First-principles data

## reaction in which peracetic acid oxidizes the Ge–Si bond of the SiGe model cluster GeHF2–SiH3 in water, 1 M etchant, +3 explicit H2O, multi-step oxidation
LC-ωPBE-D3(BJ)/SMD//B3LYP-D4 results
remark: this method missed its lab check; ωB97M-V's barriers for Ge and SiGe are far above those from measured etch rates
Gibbs free energy of activation ΔG‡ at 25 °C for the greatest climb from the reactants or any previously reached minimum: 91.8 kJ/mol
log10 of the reaction rate per bond in 1/s from the Eyring equation at 25 °C with 1 M etchant: -3.3

## OH-terminated amorphous Al2O3 (7.2 OH nm⁻²), inhibitor layer of (tert-butyl)(dimethylamino)dimethylsilane (bound by SiMe2(tBu)(NMe2) + H* → SiC6H15* + C2H7N), A = 1.11 nm² per cell
optB88-vdW//r²SCAN+rVV10 results
remark: r2SCAN+rVV10 missed its lab check on layers' densities and losses; one patch of a glass that a learned potential made; the slab has a lower form; this layer may not form
saturation coverage θ_sat (filled until no sites remain or further molecules gain over 0.6 eV less than the first): 1.8 molecules per nm²

## F⁻-induced Si–C bond scission in SiF3–CH3 (low-k SiCOH cluster model) in aqueous solution, 1 further explicit water, etchant at 1 mol/L, associative path
PBE0-D3(BJ)/SMD//B3LYP-D4 results
remark: this method missed its lab check; the change with temperature is unreliable; with so few waters the separated reactants lie too high, so the etchant seems too reactive
log10 of the reaction rate per bond in 1/s from the Eyring equation at 80 °C with 1 M etchant: -6.1

## beta-silicon nitride (P63/m, no. 176), nearest-neighbor Al_Si–V_N pair, charge -1, spin 1/2, on the N site with 3 Si at a mean 1.73 Å, about Cs symmetry, nucleus: Si with 3 N at 1.75 to 1.76 Å, 3.02 Å from the atom with the most spin
PBEsol on HSE06 geometries results
remark: the isotropic part lacks core polarization
²⁹Si a_iso: -535 MHz
A_dip(²⁹Si) (A∥ = A_iso + 2A_dip): -27.8 MHz

## Pca2₁ Hf0.5Zr0.5O2 with 6.25% Sc on cation sites, compensated by vacancies on 1.56% of O sites, (111)-oriented film at -1% biaxial strain, single Hf15Zr15Sc2O63 special quasirandom structure, lowest unconstrained polarization-switching path found for 32 formula units
HSE06 on r²SCAN+rVV10 geometries results
calculated electronic band gap (at the transition state): 5.37 eV

## stepped 4H-SiC(000-1) (bilayer steps, H-covered), cell's unreacted Si-H bonds (3, held in place) around the step SiH2(g) + H* → SiH3* (at a surface Si atom at a step's edge; with very narrow terraces), in-plane cell area of 2.6 nm²
PBEsol Born charges results
remark: not checked against measurements; rough, from few k-points
ΣI_IR of their stretches (before the step, E ∥ surface normal): 16 km/mol

## gaseous Al(Me-amd)(C2H5)2, 10 Pa in 100 Pa of N2, Me-amd: N,N'-dimethylacetamidinate
unimolecular rate theory on CCSD(T)//PBE0-D3(BJ) results
remark: the same calculation in ωB97M-V missed its lab check on main-group rates
log10(total rate constant/s⁻¹) for single-step unimolecular thermal decomposition at 100 °C: -16.5
log10(total rate constant/s⁻¹) for single-step unimolecular thermal decomposition at 200 °C: -10.2
log10(total rate constant/s⁻¹) for single-step unimolecular thermal decomposition at 300 °C: -6.1
log10(total rate constant/s⁻¹) for single-step unimolecular thermal decomposition at 400 °C: -3.2
decomposition temperature at a total one-step unimolecular rate of 0.01 s⁻¹: 450 °C

## C2H5OH adsorbed on bare Co(0001), intact molecule, surface coverage 1.19 nm^-2
vdW-DF2 results
shortest interfacial O-Co bond, adsorbate O to substrate Co: 2.27 Å

## adsorbate-free m-HfO2(-111), etch step *Hf + *OH + HBr(g) → *Hf-Br + H2O(g) (HBr turning OH into H2O; once the site has reacted with 1 HBr), surface area of 1.31 nm² per cell
rev-vdW-DF2//r²SCAN+rVV10 results
remark: not checked against measurements
adsorption energy before reaction (negative if bound): -0.42 eV
energy change from the separated reactants to the products as adsorbed, desorption not included: -0.72 eV

## an isolated pair of neutral C and Os atoms, lowest electronic state found, relative to the separate atoms
scalar-relativistic Hartree-Fock results
remark: not checked against measurements; lacks spin-orbit coupling, which matters here
interatomic potential at 1.4 Å: 0.509 eV
interatomic potential at 1.5 Å: -1.166 eV

## a-In–Ga–Zn–O with cation ratio In:Ga:Zn = 1:1:2, O atom (bonded to 2 In and 1 Ga; 3.93 Å from the defect) at an O vacancy (charge 0; the missing O was bonded to 1 In, 1 Ga and 1 Zn; nearest metals Ga at 1.4 Å, In at 1.8 Å, Zn at 2.4 Å, Zn at 3.2 Å and Zn at 3.3 Å)
DFT (r2SCAN) results
remark: such values missed their lab check; a learned potential made the glass
electric quadrupole coupling constant C_Q of the O-17 nucleus: 5.57 MHz
electric-field-gradient (EFG) asymmetry η: 0.67

## individual Co atom on an uncovered GaAs(110) substrate
transition-state theory on HSE06//r²SCAN+rVV10 with r²SCAN+rVV10's prefactor results
remark: the same calculation in r2SCAN+rVV10 missed its lab check on barriers; it lies within the top layers, so is no ordinary adatom; assumes that the spin changes freely along the path
single-path hopping rate in the most favorable direction at 25 °C: 8.1e+08 s⁻¹
single-path hopping rate in the most favorable direction at 100 °C: 4.3e+09 s⁻¹
single-path hopping rate in the most favorable direction at 250 °C: 2.9e+10 s⁻¹
single-path hopping rate in the most favorable direction at 400 °C: 8.5e+10 s⁻¹

## bare Cu(111) versus methylated amorphous SiO2 (a model of SiOCH), with 2.8 Si-CH3 and 1.4 OH per nm², initial uptake of bis(ethylcyclopentadienyl)ruthenium after the inhibitor benzotriazole (100 Pa; a full layer wherever it stays), precursor at 10 Pa
transition-state theory on r²SCAN+rVV10 (no better than guessing on published processes) results
remark: this method missed its lab check on sticking probabilities; first steps on ideal surfaces, not a film's selectivity; one patch of a glass that a learned potential made; the limits are for a further step that takes 1 s or no time; the slab may have a lower form; this approach missed its lab check on selectivity; uptake on Cu(111) is rough; uptake on SiOCH may be too high
lower bound on the orders of magnitude by which uptake is faster on Cu(111) than on SiOCH at 150 °C: -32.5
upper estimate of log10 of the uptake rate on Cu(111) relative to SiOCH at 150 °C: -28.6

## the gas-phase dissociative ionization e⁻ + H2NCH2CH2NH2 → CH2NH2⁺ + CH2NH2 + 2 e⁻, parent molecule: ethylenediamine
ωB97M-V//ωB97X-D3(BJ) results
E_th (thermochemical, 0 K): 9.39 eV

## polar orthorhombic (Pca21) Hf0.5Zr0.5O2 with Gd on 6.25% of the cation sites and compensating vacancies on 1.56% of the O sites, (111) film at +1% biaxial strain, one quasi-random Hf15Zr15Gd2O63 cell, uniform polarization reversal with the polar and spacer layers swapping roles
HSE06 on r²SCAN+rVV10 geometries results
remark: not checked against measurements
ferroelectric switching energy barrier: 39.3 meV per formula unit

## H-covered In0.5Ga0.5P(001)-2×2, reaction Ga(CH3)3(g) + H* → Ga(CH3)2* + CH4(g) (exchange with a surface group; the molecule's C atom bonds to the surface group's H atom, and the rest of the molecule stays on the surface) at a surface P atom, 1.28 nm² periodic cell with one H atom on every dimer
transition-state theory on HSE06-D3(BJ)//r²SCAN+rVV10 results
remark: not checked against measurements; one random arrangement of the alloy
log10 of the gas-surface reaction rate in s⁻¹ per free site at a reactant gas pressure of 1 Torr and 400 °C: 1.0
log10 of the gas-surface reaction rate in s⁻¹ per free site at a reactant gas pressure of 1 Torr and 550 °C: 0.9
log10 of the gas-surface reaction rate in s⁻¹ per free site at a reactant gas pressure of 1 Torr and 700 °C: 0.9
log10 of the rate coefficient in s⁻¹ for crossing the barrier out of the adsorbed state at 400 °C: 5.5
log10 of the rate coefficient in s⁻¹ for crossing the barrier out of the adsorbed state at 550 °C: 6.8
log10 of the rate coefficient in s⁻¹ for crossing the barrier out of the adsorbed state at 700 °C: 7.7

## H atom transfer from adsorbed SiHBr3 to the Si-terminated Mo3Si(110) surface, leaving SiBr3*
harmonic transition-state theory on rev-vdW-DF2 results
remark: this method missed its lab check on barriers; the barrier may be too low, as DFT didn't follow the whole path; it probably has a faster way to split
log10(k_1/s⁻¹), forward step, T = 200 °C: 9.7
log10(k_1/s⁻¹), forward step, T = 300 °C: 10.2
log10(k_1/s⁻¹), forward step, T = 400 °C: 10.6
base-10 logarithm of the per-site reverse rate constant in s⁻¹ at 300 °C and unit coverages: -0.2
log10 of the reactive sticking coefficient at 300 °C: -1.6

## HfCp2Me2 adsorbed on amorphous SiO2 with 4.1 OH per nm², intact molecule, surface coverage 0.69 nm^-2
RPBE-D3//r²SCAN+rVV10 results
remark: the same calculation in r2SCAN+rVV10 missed its lab check; one small patch, and a learned potential made the glass; the surface is metastable, as it has a lower form
adsorption energy (negative if bound): -1.12 eV

## non-crystalline TiO2 with 4.1 OH groups per square nanometre and Ru(EtCp) grafted onto O by reaction of 1,1′-diethylruthenocene with a surface O-H group (EtCpH eliminated), reaction Ru(EtCp)* + H2 → RuH(EtCp)* + H* (with that H on an atom that held the fragment), lateral cell area 1.46 nm², under 10 Pa of gas
transition-state theory on r²SCAN+rVV10 results
remark: not checked against measurements; includes a rearrangement of the surface; one patch of a glass that a learned potential made; the adsorbed molecule has a nearly broken bond; the product can fall back, so it assumes a further step that takes 1 s
log10 of the site-normalised net rate (s⁻¹) at 150 °C, parallel reactions not considered: -4.3
log10 of the site-normalised net rate (s⁻¹) at 250 °C, parallel reactions not considered: -5.5
log10 of the site-normalised net rate (s⁻¹) at 350 °C, parallel reactions not considered: -6.3
log10 of the site-normalised net rate (s⁻¹) at 450 °C, parallel reactions not considered: -6.9

## rutile SnO2 (P42/mnm), Al on Sn's site, charge 0, spin 1/2, about C2v symmetry, nucleus: Al with 6 O at 1.85 to 2.12 Å, part of the defect, 2.12 Å from the atom with the most spin
DD-PBE0 on HSE06 geometries results
remark: the isotropic part lacks core polarization
isotropic ²⁷Al HFCC: -11.5 MHz
²⁷Al dipolar hyperfine coupling b (A_∥ = a_iso + 2b): 0.90 MHz

## reaction Al(Cp)* → Al* + (Cp)* on Al-terminated Al3Ta(110)
harmonic transition-state theory on RPBE//rev-vdW-DF2 results
log10(k_1/s⁻¹), forward step, T = 200 °C: 9.5
log10(k_1/s⁻¹), forward step, T = 300 °C: 10.1
log10(k_1/s⁻¹), forward step, T = 400 °C: 10.5
base-10 logarithm of the per-site reverse rate constant in s⁻¹ at 300 °C and unit coverages: 7.9
log10 of the reactive sticking coefficient at 300 °C: -1.6

## second transition state in the aqueous cleavage of the Si-Br bond of SiH3-Br by water (helped by HF), 3 further explicit waters, etchant at 1 mol/L, associative path; at this point: Si-Br breaks and 2 H transfers
B3LYP-D4/C-PCM results
Si–Br(leaving group) distance: 2.922 Å
imaginary frequency magnitude: 388 cm⁻¹

## HC3N⁻(g) → NCC(g) + CH⁻(g), parent molecule: cyanoacetylene
ωB97M-V//ωB97X-D3(BJ) results
remark: not checked against measurements
dissociation energy at 0 K: 8.05 eV

## germanium (Fd-3m, no. 227), Pb_Ge at the (111) intrinsic stacking fault, defect charge of 0
r²SCAN (VASP) results
remark: not checked against measurements
E_seg at the site nearest the fault plane, negative for binding: -0.058 eV
change in fault energy per 1% of sites, estimated for a dilute random solid solution: -0.9 mJ/m²